Computed values

formula; symmetry; theory; result
NiIrF6 (nickel iridium fluoride); R-3, No. 148; r²SCAN+U; "density 6.25 g/cm³; energy above competing phases -54 meV/atom"
MnSb2O6; P-31m, No. 162; DFT-r2SCAN; "density 5.99 g/cm³; energy above competing phases 37 meV/atom; cohesive energy 4.47 eV/atom"
NiBe2Si (nickel beryllium silicide); I4/mmm, No. 139; DFT-r2SCAN; "density 4.46 g/cm³; cohesive energy 4.29 eV/atom; states at Fermi level 0.238 per eV per atom"
RbBa3O3 (rubidium barium oxide); I4/mmm, No. 139; DFT-r2SCAN; "density 4.01 g/cm³; cohesive energy 4.45 eV/atom; states at Fermi level 0.175 per eV per atom"
Sr2NiH4 (strontium nickel hydride); P2_13, No. 198; DFT-r2SCAN; "density 3.67 g/cm³; energy above competing phases 47 meV/atom; cohesive energy 3.03 eV/atom"
CsCuO (cesium copper oxide); I4/mmm, No. 139; DFT-PBE; "density 4.60 g/cm³; energy above competing phases 13 meV/atom; cohesive energy 3.41 eV/atom"
Li4NiFeO6 (lithium nickel iron oxide); C2, No. 5; r²SCAN+U; density 4.13 g/cm³
CeRe4Al2 intermetallic; Cmmm, No. 65; DFT-PBE; "density 12.15 g/cm³; energy above competing phases 75 meV/atom; cohesive energy 6.24 eV/atom; states at Fermi level 0.98 per eV per atom"